DFT results

1. Ni₂BiTe₂ (P6₃/mmc, No. 194): r2SCAN+rVV10 K_0 50 GPa
2. La₂SrO₄ (Fd3̄m, No. 227): r2SCAN+rVV10 K_0 97 GPa